Simulation summary

compound  space group  case  method  principal ⁹Be hyperfine value (smallest in size) [MHz]  principal ⁹Be hyperfine value (middle in size) [MHz]  principal ⁹Be hyperfine value (largest in size) [MHz]
4H-SiC  P6₃mc, no. 186  beryllium dopant on a silicon site next to a vanadium dopant on a silicon site, 4H polytype, charge -2, spin 1/2, on the hexagonal site of Si and the quasi-cubic site of Si, about Cs symmetry, nucleus: Be with 4 C at 1.88 to 1.96 Å, part of the defect, 2.9 Å from the atom with the most spin  HSE06  -0.19  0.90  1.31